| formula | symmetry | functional | result |
|---|---|---|---|
| tetragonal PaNiRh2 | P4/mmm | r2SCAN | Drude plasma frequency 4.56 eV; root mean square (RMS) electron velocity on the Fermi surface 4.07 ×10⁵ m/s; λ × ρ0 12.1 ×10⁻¹⁶ Ω m²; lowest plasma frequency ωp 4.26 eV; Drude plasma energy (maximum over directions) 4.70 eV; product of resistivity and electron mean free path along the most favourable axis 11.1 ×10⁻¹⁶ Ω m² |
| Ag6ZnAl | P-6m2 | r2SCAN | elastic constant C11 149 GPa; elastic constant C12 103 GPa; elastic constant C13 72.7 GPa; elastic constant C33 173 GPa; elastic constant C44 18.2 GPa |
| monoclinic Be2Si2AsP3 | C2 | r2SCAN | bulk modulus B0 96 GPa |
| triclinic NbP2Se6 | P1 | r²SCAN+rVV10 | shear elastic modulus 14.4 GPa; Young's modulus of elasticity 35.0 GPa; Poisson's ratio 0.21; calculated density 4.52 g cm⁻³; bulk modulus 17.6 GPa; universal anisotropy index A^U 1.7 |